We ran r2SCAN on O_N (site 1 of 2) in triclinic AsIn4N2P (space group P1, no. 1) (1-in-8 replacement) and found that its substitution energy E_sub is -2.75 eV. We ran HSE06 on Rh_Ru in orthorhombic H4Mg2Ru (space group Cmcm, no. 63) (1-in-8 replacement) (remark: doubtful: it includes the strain energy of another functional's geometry) and found that its substitution energy E_sub is 0.83 eV.